{"formula": "Fe₅Rh₃O₁₂", "sg": "P1, triclinic", "xc": "r²SCAN+U", "magnetic moment [μB/atom]": 0.8}
{"formula": "SbO₂F", "sg": "P2₁/c, monoclinic", "xc": "r²SCAN+rVV10", "magnetic moment [μB/atom]": 0.0}
{"formula": "Hf₇Ir₃", "sg": "P6₃mc, hexagonal", "xc": "DFT (r2SCAN)", "magnetic moment [μB/atom]": 0.0}
{"formula": "Li₂MnF₆", "sg": "R32, rhombohedral", "xc": "DFT (r2SCAN)", "remark": "the magnetic order is undecided", "magnetic moment [μB/atom]": 0.1}
{"formula": "LaGdCl₆", "sg": "P-1, triclinic", "xc": "DFT (r2SCAN)", "magnetic moment [μB/atom]": 0.9}
{"formula": "Ta4Os4Rh", "sg": "I4/mmm", "xc": "DFT (PBE)", "magnetic moment [μB/atom]": 0.0}
{"formula": "Rb₃V₂F₉", "sg": "R3m, rhombohedral", "xc": "r²SCAN+U", "magnetic moment [μB/atom]": 0.0}
{"formula": "SnS2", "sg": "I-4", "xc": "DFT (r2SCAN)", "magnetic moment [μB/atom]": 0.0}
{"formula": "Mg₂Zr₂C", "sg": "P-3m1, trigonal", "xc": "DFT (r2SCAN)", "magnetic moment [μB/atom]": 0.0}
{"formula": "Li₆MnFe₈O₁₆", "sg": "P1, triclinic", "xc": "DFT (r2SCAN)", "magnetic moment [μB/atom]": 0.2}
{"formula": "GdAgTiO₄", "sg": "Pnma, orthorhombic", "xc": "r²SCAN+U", "remark": "the magnetic order is undecided", "magnetic moment [μB/atom]": 0.0}
{"formula": "Ca₃BN₃", "sg": "P4/mmm, tetragonal", "xc": "hybrid DFT (HSE06)", "magnetic moment [μB/atom]": 0.0}